Calculated properties

monoclinic hafnium(IV) oxide in P2_1/c, sulfur dopant on an oxygen site adjacent to a carbon dopant on an oxygen site, charge +1, spin 1/2, on the O site with 3 Hf at a mean 2.08 Å and the O site with 3 Hf at a mean 2.08 Å, about C1 symmetry, nucleus: S with 1 C at 1.72 Å and 4 Hf at 2.42 to 3.06 Å, part of the defect, 1.72 Å from the atom with the most spin; r2SCAN on HSE06 geometries; ³³S NQCC -22.5 MHz; Voronoi spin population of the atom 0.109 electrons
B4 zinc monoxide, sulfur dopant on an oxygen site adjacent to a lithium dopant on a zinc site, charge 0, spin 1/2, about Cs symmetry, nucleus: S with 3 Zn at 2.28 to 2.30 Å and 1 Li at 2.43 Å, part of the defect and with the most spin; PBEsol on HSE06 geometries (remark: this charge is never the stable one); ³³S NQCC -11.2 MHz; Voronoi spin population of the atom 0.304 electrons